The (110) face of WGeSi (I4mm) (film thickness 6.9 Å) was studied in PBE, where its workfunction equals 4.22 eV.
Within r²SCAN, the (110) face of RuIrSi2 (P4/mmm) (film thickness 19.0 Å) is found to have a workfunction of 4.84 eV.
Within WC, the (100) face of Ru2CoCuAl2 (Cmmm) (film thickness 4.1 Å) is found to have a workfunction of 4.47 eV.
The (110) face of TaNbC2 (P4/mmm) (film thickness 8.9 Å) was studied in vdW-DF-cx, where its workfunction equals 3.74 eV.